DFT results

[SevenNet-0 (machine-learned potential)] MnAc₂O₄ (I4/mmm, No. 139) (remark: without LO-TO splitting): highest optical phonon frequency at Γ = 592 cm-1
[MACE-MPA-0 (machine-learned potential)] Pt2NiCoAl6 (P3m1) (remark: without LO-TO splitting): highest optical phonon frequency at Γ = 369 cm-1
[PBEsol] ZnNbF6 (Fm-3m) (remark: without LO-TO splitting): highest optical phonon frequency at Γ = 666 cm-1
[PBEsol] ZrCu₄Al₈ (I4/mmm, No. 139) (remark: without LO-TO splitting): highest optical phonon frequency at Γ = 416 cm-1
[AM05] SrBaO₄ (C2/m, No. 12) (remark: without LO-TO splitting): highest optical phonon frequency at Γ = 906 cm-1
[PET-OMAD-S (machine-learned potential)] Li4HfS4 (I-42m) (remark: without LO-TO splitting): highest optical phonon frequency at Γ = 448 cm-1
[PET-OMAD-S (machine-learned potential)] Cs₆RbKCu₄P₄ (Cm, No. 8) (remark: without LO-TO splitting): highest optical phonon frequency at Γ = 349 cm-1
[rigid-ion Morse (force field)] Al₄Si₃GeO₁₄ (R3̄m, No. 166) (remark: without LO-TO splitting): highest optical phonon frequency at Γ = 1143 cm-1
[SevenNet-l3i5 (machine-learned potential)] Au₂Ag₃ (R3̄m, No. 166) (remark: without LO-TO splitting): highest optical phonon frequency at Γ = 144 cm-1
[PET-OMat-S (machine-learned potential)] Na₃InCl₆ (R3, No. 146) (remark: without LO-TO splitting): highest optical phonon frequency at Γ = 253 cm-1
[LDA] Sc₂FeAlC (P4/mmm, No. 123) (remark: without LO-TO splitting): highest optical phonon frequency at Γ = 802 cm-1
[Stillinger-Weber (force field)] Cd2Zn5S7 (R3m) (remark: without LO-TO splitting): highest optical phonon frequency at Γ = 460 cm-1
[r2SCAN+D4] C₆H₅IN₂ (P1̄, No. 2) (remark: without LO-TO splitting): highest optical phonon frequency at Γ = 3222 cm-1
[vdW-DF2] KAgO₂ (C2/m, No. 12) (remark: without LO-TO splitting): highest optical phonon frequency at Γ = 498 cm-1
[MACE-MPA-0 (machine-learned potential)] Ba₂SrRuO₆ (R3̄, No. 148) (remark: without LO-TO splitting): highest optical phonon frequency at Γ = 685 cm-1
[PET-OMat-S (machine-learned potential)] KLiWO₄ (I4̄, No. 82) (remark: without LO-TO splitting): highest optical phonon frequency at Γ = 887 cm-1